DFT results

HSE06 on r2SCAN geometries gives a Ga atom (bonded to 4 O; 3.72 Å from the defect) at interstitial H (charge -1; as H on metal; nearest metals Zn at 1.8 Å, In at 1.9 Å, Ga at 2.6 Å, Zn at 2.7 Å and Ga at 3.4 Å) in amorphous InGaZnO4 of low density (5.53 g/cm³) (remark: such values missed their lab check; a learned potential made the glass; usually not the lowest form at this charge) a ⁷¹Ga QCC (C_Q) of 15.2 MHz.
RPBE//r2SCAN+rVV10 gives the reaction aniline → C6H6N* + H* (by C-H scission) on clean Mo(110) surface (supercell area of 1.12 nm²) (remark: not checked against measurements) a ΔE_rxn (separated reactants → adsorbed products) of -1.21 eV.
transition-state theory on ωB97M-V//r2SCAN+rVV10 gives the etch step (*O)2SiF(OH) + HCl(g) → (*O)SiClF(OH) + *OH (HCl breaking the Si-O back bond) on amorphous SiO2 with 4.1 OH per nm² (at a site where one Si atom starts bonded to F at 1.59, O at 1.59, O at 1.61, O at 1.63 Å, 1.45 nm² cell) (remark: r2SCAN+rVV10 missed its lab check on barriers; one patch of a glass that a learned potential made; one site of one small amorphous model; the reference surface relaxed to a lower form; the surface is metastable, as it has a lower form) a log10 of the rate of passing over the activation barrier in s⁻¹ per available site, gas reactant at 1 Torr, 25 °C of -14.8, a log10 of the rate of passing over the activation barrier in s⁻¹ per available site, gas reactant at 1 Torr, 250 °C of -7.6, a log10 of the rate of passing over the activation barrier in s⁻¹ per available site, gas reactant at 1 Torr, 600 °C of -3.6, a log10(k/s⁻¹) from the adsorbed state at 25 °C of -11.1, a log10(k/s⁻¹) from the adsorbed state at 250 °C of -1.1 and a log10(k/s⁻¹) from the adsorbed state at 600 °C of 4.2.
DD-PBE0 on HSE06 geometries gives a Sn_Hf center in monoclinic hafnium dioxide in P2₁/c, #14 (charge -1, spin 1/2, about C1 symmetry, nucleus: Sn with 6 O at 2.06 to 2.37 Å, part of the defect and with the most spin) (remark: this charge is never the stable one; the isotropic part lacks core polarization) an isotropic ¹¹⁹Sn hyperfine coupling constant A_iso of -25504 MHz and an anisotropic ¹¹⁹Sn hyperfine coupling constant b (A∥ = a + 2b) of -71.3 MHz.
RPBE//rev-vdW-DF2 predicts that the reaction SiI2CH3* → CH3* + SiI2* on Si-terminated Mo3Si(110) has a barrier height from the adsorbed reactant to the transition state of 1.39 eV.
PBE0-D3(BJ)//ωB97X-D3(BJ) predicts that electron-impact ion-pair formation from gas-phase CuCl(CO) giving Cu(CO)⁺ and Cl⁻ (remark: not checked against measurements) has a thermodynamic threshold energy at 0 K of 8.13 eV.
a collision-limit estimate on ωB97M-V//PBE0-D3(BJ) gives the gas-phase reaction HfMeCl3 → HfMeCl2 + Cl (remark: not checked against measurements) an upper-bound log10 k(p→∞) at 200 °C, with k in s⁻¹ of -39.9, an upper-bound log10 k(p→∞) at 300 °C, with k in s⁻¹ of -29.9 and an upper-bound log10 k(p→∞) at 400 °C, with k in s⁻¹ of -22.9.
transition-state theory on optB88-vdW//r2SCAN+rVV10 gives trimethylaluminium adsorbed on a full inhibitor layer of aniline (bound by aniline → C6H6N* + ½ H2; 2.0 per nm²) on clean W(110) surface (1.48 nm² surface unit cell, gas-phase pressure of 10 Pa) (remark: not checked against measurements; with estimated vibrations) a log10 of the fractional coverage of physisorbed or chemisorbed intact molecules in equilibrium with the gas at 250 °C, not counting reactions of -3.9.
r2SCAN+rVV10 predicts that a rutile TiO₂ supercell (8 formula units) containing 1 interstitial H plus 1 Al substituting for Ti (film orientation: (110), in-plane lattice: clamped to SnO₂, space group: P1, configuration: lowest in energy found) (remark: not checked against measurements) has an ECoN(Ti) of 4.6, a maximum Ti displacement from the ideal position of 0.38 Å, a maximum O displacement from the ideal position of 0.34 Å, a mean hydrogen–ligand distance of 0.984 Å, a length of the shortest bond to any hydrogen atom of 0.984 Å and an ECoN(H) of 1.
HSE06 predicts that Sc,Ta-codoped polar orthorhombic Hf₀.₅Zr₀.₅O₂ (Pca2₁) with 3.12% Sc and 3.12% Ta on the cation sites (fully relaxed Hf₁₅Zr₁₅ScTaO₆₄ supercell, one special quasi-random structure) (remark: not checked against measurements) has a tr(ε_∞)/3 of 4.57.
optB88-vdW//r2SCAN+rVV10 predicts that the reaction Ru(EtCp)2 → C14H17Ru* + H* (by C-H scission; Ru(EtCp)2 = bis(ethylcyclopentadienyl)ruthenium) at a full inhibitor layer of N,N-dimethylaniline (bound by PhNMe2 → C8H10N* + ½ H2; 1.9 per nm²), less one molecule per cell, on bare Ru(0001) (1.57 nm² cell) (remark: not checked against measurements) has a ΔE_rxn (separated reactants → adsorbed products) of -1.73 eV.
CCSD(T)//ωB97X-D3(BJ) gives the electron-attachment-induced cleavage of vapor-phase CH₂SiH₃ into neutral SiH₂CH₂ and the atomic hydrogen anion (parent molecule: silylmethyl radical) (remark: not checked against measurements) a thermodynamic threshold energy at 0 K of 1.62 eV.
scalar-relativistic r2SCAN predicts that an isolated pair of neutral Y and Sn atoms (lowest electronic state found, the interaction energy over the bare nuclei's repulsion) (remark: not checked against measurements) has a screening function Φ(R = 2.2 Å) of 2.01e-05, a screening function Φ(R = 2.4 Å) of -9.11e-05 and a screening function Φ(R = 2.6 Å) of -0.000169.
rev-vdW-DF2//r2SCAN+rVV10 predicts that the reaction SiHCl3(g) → SiCl3* + H* (dissociative adsorption) at two top atoms that surface each other across a trough (bare Si and bare Si) on otherwise H-covered Si(110) (1.25 nm² cell) (remark: not checked against measurements) has an adsorption energy before reaction (negative if bound) of -0.31 eV and an energy change on going from the separated reactants to the product of -2.33 eV.
r2SCAN+rVV10 predicts that In-doped layered hexagonal GaN (41.7% of cation sites, layers held flat) (fully relaxed Ga₂₈In₂₀N₄₈ supercell, one special quasi-random structure) has an ECN of Ga of 3.5, a mean Ga bond length of 1.962 Å, an ECN of In of 4.2, a mean In bond length of 2.164 Å, an ECN of N of 3.5 and a mean N bond length of 2.026 Å.
scalar-relativistic LDA predicts that a free pair of neutral iron and yttrium atoms (lowest-energy state found, with respect to the isolated atoms) (remark: not checked against measurements) has an interaction energy ΔE_int at 1.2 Å of 29.79 eV, an interaction energy ΔE_int at 1.3 Å of 15.04 eV, an interaction energy ΔE_int at 1.4 Å of 6.150 eV, an interaction energy ΔE_int at 1.5 Å of 1.009 eV, an interaction energy ΔE_int at 1.6 Å of -1.756 eV and an interaction energy ΔE_int at 1.8 Å of -3.720 eV.